Zr₈AgAuIn₂ (#12), +3% biaxial strain in the (001) plane, other dimensions held / GGA-PBEsol / calculated band gap: 0.00 eV
MgSn₂Se₃ (#164) / DFT-LDA / calculated band gap: 0.00 eV